Computed values

Compound & System & Theory & Remark & Reaction energy (final less initial state) [eV] \\
\hline
near-interfacial V_O in model 2 of an amorphous SiO2/InGaZnO4 bilayer, both layers amorphous & 6.6 Å into the amorphous InGaZnO4 from interface 1, total charge +2, reaction: H in the O vacancy + H on a nearby anion → the vacancy + H2 & DFT-r2SCAN & one path at one site in one model; the end is hardly a minimum; the reactants have a lower arrangement; not checked against measurements & 1.29 \\
silicon dangling bond back-bonded to one silicon and two germanium atoms near the interface of HfO2/SiO2 on Si0.75Ge0.25(001) biaxially strained to match silicon & 0.6 Å into the Si0.75Ge0.25 from interface 4, the lower (001) face of Si0.75Ge0.25 against SiO2, total charge 0, reaction: Si• + HF → Si-F + H & HISS & one path at one site in one model; the released atom ends up bonded, not free; not checked against measurements & 0.04 \\